Computed values

formula  space group  system  theory  remark  result
near-interface N vacancy in Al₂O₃/Al₀.₂₅Ga₀.₇₅N(0001)  -  1.5 Å into the Al0.25Ga0.75N from interface 1, the Ga face, (0001), of Al0.25Ga0.75N against Al2O3, total charge +1, reaction: the N vacancy + H2 → 2 H on its cations  HISS  one path at one site in one model; the H2 is bound to the site; the start is hardly a minimum; not checked against measurements  ETS − EIS 0.04 eV; ΔE_rxn -1.91 eV
Si₂N₂O (disilicon dinitride oxide)  Cmc2₁, orthorhombic  H at an interstitial site, in its lowest form at each charge  r2SCAN  not checked against measurements  (+/-) defect level above the top of the valence band 3.11 eV; d(ET − EV)/dp, +1/-1 level 32 meV/GPa; pressure coefficient of the depth of the (+1/-1) charge transition level below the conduction band edge 35 meV/GPa